DFT results

PET-MAD-S 1.6 (machine-learned potential) gives rhombohedral ZrTiPt₂Si₂ (R3m) an elastic stiffness coefficient c44 of 59.83 GPa, a Poisson's ratio (Hill) of 0.329, a longitudinal wave velocity of the polycrystalline aggregate of 5.354 km s⁻¹, a vt (polycrystal) of 2.705 km s⁻¹ and a Debye temperature from elastic constants of 345.1 K. PET-OMat-S (machine-learned potential) gives TlMnAsI6 (P312) an elastic stiffness coefficient c44 of 5.50 GPa, a Poisson's ratio (Hill) of 0.300, a longitudinal wave velocity of the polycrystalline aggregate of 2.063 km s⁻¹, a vt (polycrystal) of 1.102 km s⁻¹ and a Debye temperature from elastic constants of 105.5 K. PET-OMat-S (machine-learned potential) predicts that TaW6 (R-3) has an elastic stiffness coefficient c44 of 129.1 GPa, a Poisson's ratio (Hill) of 0.310, a longitudinal wave velocity of the polycrystalline aggregate of 4.872 km s⁻¹, a vt (polycrystal) of 2.554 km s⁻¹ and a Debye temperature from elastic constants of 334.7 K. EAM (force field) predicts that tetragonal CoCu₂ (I4/mmm) has an elastic stiffness coefficient c44 of 84.38 GPa and a Poisson's ratio (Hill) of 0.308. PET-OMat-S (machine-learned potential) predicts that tetragonal WMnNi₂ (I4/mmm) has an elastic stiffness coefficient c44 of 144.0 GPa, a Poisson's ratio (Hill) of 0.271, a longitudinal wave velocity of the polycrystalline aggregate of 5.203 km s⁻¹, a vt (polycrystal) of 2.914 km s⁻¹ and a Debye temperature from elastic constants of 420.1 K. EAM (force field) predicts that MgPt5Al2 (I4/mmm) (remark: doubtful: it relaxed to a cell whose proportions differ from the given one's by over 8%) has an elastic stiffness coefficient c44 of 67.69 GPa, a Poisson's ratio (Hill) of 0.383, a longitudinal wave velocity of the polycrystalline aggregate of 4.458 km s⁻¹, a vt (polycrystal) of 1.944 km s⁻¹ and a Debye temperature from elastic constants of 263.1 K. DFT (r2SCAN) predicts that tetragonal Cd₃ZnSe₄ (I4̄2m) has an elastic stiffness coefficient c44 of 26.19 GPa, a Poisson's ratio (Hill) of 0.351, a longitudinal wave velocity of the polycrystalline aggregate of 3.805 km s⁻¹, a vt (polycrystal) of 1.823 km s⁻¹ and a Debye temperature from elastic constants of 203.2 K. DFT (PBEsol) predicts that hexagonal Ca₃Ag₃As₂Sb (P6̄2m) has an elastic stiffness coefficient c44 of 43.17 GPa, a Poisson's ratio (Hill) of 0.255, a longitudinal wave velocity of the polycrystalline aggregate of 4.428 km s⁻¹, a vt (polycrystal) of 2.540 km s⁻¹ and a Debye temperature from elastic constants of 301.6 K. EAM (force field) predicts that hexagonal Ta₂Ni₃Al (P6₃/mmc) has an elastic stiffness coefficient c44 of 26.07 GPa, a Poisson's ratio (Hill) of 0.376, a longitudinal wave velocity of the polycrystalline aggregate of 4.162 km s⁻¹, a vt (polycrystal) of 1.857 km s⁻¹ and a Debye temperature from elastic constants of 260.0 K. PBEsol0 predicts that LiAgHgBr4 (I-4) has an elastic stiffness coefficient c44 of 7.11 GPa, a max. Γ phonon freq. (computed cell) of 320.1 cm⁻¹, an E_mix (ref. Li₂HgBr₄ and Ag₂HgBr₄, both I4̄) of -0.013 meV atom⁻¹, a Poisson's ratio (Hill) of 0.333, a longitudinal wave velocity of the polycrystalline aggregate of 1.944 km s⁻¹ and a vt (polycrystal) of 0.973 km s⁻¹. PET-MAD-S 1.6 (machine-learned potential) predicts that tetragonal CuAu₅Sn₄ (I4) has an elastic stiffness coefficient c44 of 10.47 GPa, a Poisson's ratio (Hill) of 0.435, a longitudinal wave velocity of the polycrystalline aggregate of 2.832 km s⁻¹, a vt (polycrystal) of 0.960 km s⁻¹ and a Debye temperature from elastic constants of 118.0 K. GAM predicts that tetragonal calcium fluoride (CaF₂) (P4₂/mnm) has an elastic stiffness coefficient c44 of 25.95 GPa and a Poisson's ratio (Hill) of 0.336. In the lab, CaF2 (fluorite, Fm-3m) shows a Poisson's ratio of 0.284 (298 K, Hill average of single-crystal constants, pulse ultrasonic). DFT (PBEsol) gives rhombohedral HgAsP (R3m) an elastic stiffness coefficient c44 of 4.00 GPa and a Poisson's ratio (Hill) of 0.292. DFT (r2SCAN) gives Cu4PdO8 (F-43m) an elastic stiffness coefficient c44 of 43.98 GPa, a max. Γ phonon freq. (computed cell) of 622.0 cm⁻¹, a maximum atom-resolved spin moment of 1.315 μB, an E_mix (ref. Cu₅O₈ and Pd₅O₈, both F4̄3m) of 68.84 meV atom⁻¹, a Poisson's ratio (Hill) of 0.386 and a longitudinal wave velocity of the polycrystalline aggregate of 5.510 km s⁻¹. SevenNet-0 (machine-learned potential) predicts that hexagonal Au₃Zn (P6̄m2) has an elastic stiffness coefficient c44 of 16.16 GPa, a Poisson's ratio (Hill) of 0.452, a longitudinal wave velocity of the polycrystalline aggregate of 3.011 km s⁻¹, a vt (polycrystal) of 0.894 km s⁻¹ and a Debye temperature from elastic constants of 116.7 K. PET-OMAD-S+D3(BJ) (machine-learned potential) gives tetragonal Cs₂CuAuBr₆ (I4/mmm) an elastic stiffness coefficient c44 of 8.96 GPa, a Poisson's ratio (Hill) of 0.254, a longitudinal wave velocity of the polycrystalline aggregate of 2.583 km s⁻¹, a vt (polycrystal) of 1.483 km s⁻¹ and a Debye temperature from elastic constants of 159.8 K. DFT (PBEsol) gives tetragonal CaMgGe (P4/nmm) an elastic stiffness coefficient c44 of 34.15 GPa, a Poisson's ratio (Hill) of 0.221, a longitudinal wave velocity of the polycrystalline aggregate of 5.322 km s⁻¹, a vt (polycrystal) of 3.186 km s⁻¹ and a Debye temperature from elastic constants of 368.1 K. PET-OMat-S (machine-learned potential) gives tetragonal ScRhCoSi₂ (I4̄m2) an elastic stiffness coefficient c44 of 71.51 GPa, a Poisson's ratio (Hill) of 0.291, a longitudinal wave velocity of the polycrystalline aggregate of 6.583 km s⁻¹, a vt (polycrystal) of 3.572 km s⁻¹ and a Debye temperature from elastic constants of 484.0 K. MACE-MPA-0 (machine-learned potential) predicts that tetragonal TiNi₅Cu₂ (I4/mmm) has an elastic stiffness coefficient c44 of 108.6 GPa, a Poisson's ratio (Hill) of 0.301, a longitudinal wave velocity of the polycrystalline aggregate of 5.637 km s⁻¹, a vt (polycrystal) of 3.009 km s⁻¹ and a Debye temperature from elastic constants of 440.9 K. PET-MAD-S 1.6+D3(BJ) (machine-learned potential) gives YSc4N5 (I4/m) an elastic stiffness coefficient c44 of 156.3 GPa, a Poisson's ratio (Hill) of 0.170, a longitudinal wave velocity of the polycrystalline aggregate of 9.125 km s⁻¹, a vt (polycrystal) of 5.755 km s⁻¹ and a Debye temperature from elastic constants of 827.4 K. MACE-MPA-0 (machine-learned potential) predicts that rhombohedral SrLa₂P (R3m) has an elastic stiffness coefficient c44 of 6.18 GPa, a Poisson's ratio (Hill) of 0.331, a longitudinal wave velocity of the polycrystalline aggregate of 3.150 km s⁻¹, a vt (polycrystal) of 1.582 km s⁻¹ and a Debye temperature from elastic constants of 156.1 K. PET-OMat-S (machine-learned potential) gives rhombohedral IrRh₂Pt (R3̄m) an elastic stiffness coefficient c44 of 107.7 GPa, a Poisson's ratio (Hill) of 0.289, a longitudinal wave velocity of the polycrystalline aggregate of 5.062 km s⁻¹, a vt (polycrystal) of 2.757 km s⁻¹ and a Debye temperature from elastic constants of 375.1 K. MACE-MPA-0 (machine-learned potential) gives tetragonal Rb₄IrO₄ (I4/m) (remark: not the ground state) an elastic stiffness coefficient c44 of 5.40 GPa, a Poisson's ratio (Hill) of 0.343, a longitudinal wave velocity of the polycrystalline aggregate of 2.787 km s⁻¹, a vt (polycrystal) of 1.363 km s⁻¹ and a Debye temperature from elastic constants of 162.8 K. MEAM (force field) predicts that hexagonal MnNi₅ (P6̄2m) has an elastic stiffness coefficient c44 of 68.11 GPa, a Poisson's ratio (Hill) of 0.309, a longitudinal wave velocity of the polycrystalline aggregate of 5.826 km s⁻¹, a vt (polycrystal) of 3.064 km s⁻¹ and a Debye temperature from elastic constants of 455.8 K. DFT (PBEsol) gives hexagonal Na₃LiB₄C₄ (P6̄m2) an elastic stiffness coefficient c44 of 43.07 GPa, a max. Γ phonon freq. (computed cell) of 1096 cm⁻¹ and a Poisson's ratio (Hill) of 0.194. PET-MAD-S 1.6 (machine-learned potential) predicts that rhombohedral BaSrF₂ (R3̄m) has an elastic stiffness coefficient c44 of 18.14 GPa, a Poisson's ratio (Hill) of 0.267, a longitudinal wave velocity of the polycrystalline aggregate of 4.008 km s⁻¹, a vt (polycrystal) of 2.260 km s⁻¹ and a Debye temperature from elastic constants of 245.3 K. PET-MAD-S 1.6 (machine-learned potential) predicts that tetragonal Ca₄ZrPd₅ (P4/mmm) has an elastic stiffness coefficient c44 of 26.70 GPa, a Poisson's ratio (Hill) of 0.330, a longitudinal wave velocity of the polycrystalline aggregate of 4.097 km s⁻¹, a vt (polycrystal) of 2.063 km s⁻¹ and a Debye temperature from elastic constants of 249.6 K. PET-OMat-S (machine-learned potential) predicts that GaGe2Sb (I-42d) has an elastic stiffness coefficient c44 of 35.80 GPa, a Poisson's ratio (Hill) of 0.245, an estimated Vickers hardness (empirical correlation) of 4.209 GPa, a longitudinal wave velocity of the polycrystalline aggregate of 4.007 km s⁻¹, a vt (polycrystal) of 2.330 km s⁻¹ and a Debye temperature from elastic constants of 255.8 K. DFT (PBEsol) predicts that trigonal CsNa₂Bi (P3̄m1) has an elastic stiffness coefficient c44 of 6.78 GPa, a Poisson's ratio (Hill) of 0.236, a longitudinal wave velocity of the polycrystalline aggregate of 2.256 km s⁻¹, a vt (polycrystal) of 1.327 km s⁻¹ and a Debye temperature from elastic constants of 129.9 K. MACE-MPA-0 (machine-learned potential) predicts that hexagonal Mg₂Al₃B₁₀ (P6/mmm) has an elastic stiffness coefficient c44 of 47.19 GPa and a Poisson's ratio (Hill) of 0.313. SevenNet-0 (machine-learned potential) gives Ti5Fe4Rh (P4/mmm) an elastic stiffness coefficient c44 of 6.84 GPa, a Poisson's ratio (Hill) of 0.444, a longitudinal wave velocity of the polycrystalline aggregate of 5.439 km s⁻¹, a vt (polycrystal) of 1.723 km s⁻¹ and a Debye temperature from elastic constants of 246.2 K. PET-OMAD-S (machine-learned potential) gives tetragonal LiAgScAlSe₄ (I4̄) an elastic stiffness coefficient c44 of 12.00 GPa, a max. Γ phonon freq. (computed cell) of 348.2 cm⁻¹, an E_mix (ref. LiAgAl₂Se₄ and LiAgSc₂Se₄, both I4̄) of 4.980 meV atom⁻¹, a Poisson's ratio (Hill) of 0.378, a longitudinal wave velocity of the polycrystalline aggregate of 3.744 km s⁻¹ and a vt (polycrystal) of 1.656 km s⁻¹.